According to HSE, (V_O + F) near the interface of GaN(0001) with overlying Al2O3 (interface 1 between GaN (Ga face, (0001)) and amorphous Al2O3, 1.1 Å into the Al2O3) (remark: one site in one model; includes a wider rearrangement of the stack; a lower structure may be missing; not checked against measurements) has a F binding energy (positive if bound) relative to interstitial F 5.2 Å into amorphous Al2O3, Fermi level at the VBM of GaN of 1.73 eV and an Eb (>0 bound) vs. interstitial F at 5.2 Å in a-Al2O3, EF at mid-gap of GaN of 1.73 eV.